Computed values

Compound  Space group  Functional  Remark  Electron effective mass [m0]
Ba2SnS3  P-3m1  mBJ  -  0.54
Al4P3As  Amm2  GGA-PBEsol  -  0.30
orthorhombic Sc2AlN3  #47  r²SCAN  -  0.28
trigonal silver hexafluorotitanate (Ag2TiF6)  #162  TASK  doubtful  6.30
cubic LiZrRhPb  #216  BLYP  -  2.41
trigonal Cd4S2SeTe  #156  r²SCAN  -  0.11
tetragonal InAl2PAs2  #119  TM  -  0.34
orthorhombic InGaAl2Sb4  #38  r²SCAN  -  0.07
orthorhombic Fr2MgTe2  #72  r²SCAN  -  0.22
monoclinic Ba2Ag2Se3  #12  r2SCAN+D3(BJ)-ATM  -  0.22
cubic Ba2ZrPbO6  #225  r2SCAN+rVV10  -  0.38
Rb3LaCl6  R-3  HISS  -  0.49